Calculated properties

Within DFT (r2SCAN), an O atom (bonded to 2 In and 2 Zn; 3.35 Å from the defect) at interstitial H (charge -1; as a hydroxyl; nearest metals Ga at 2.4 Å, Ga at 2.4 Å, Zn at 2.6 Å, Zn at 3.1 Å and Zn at 3.1 Å) in am-InGaZnO4 (remark: not checked against measurements; a learned potential made the glass; metals trap two of the electrons, and in HSE06 such forms are almost never as stable as charge +1; includes a lasting rearrangement of the glass; without the cell's charged background, about 0.2 eV higher per unit of positive charge; with the core hole its sign may differ) is found to have an initial-state O 1s binding-energy shift (relative to its element's mean in the defect-free film) of 0.23 eV and an initial-state O 1s binding-energy shift (relative to the same atom without the defect) of 0.01 eV.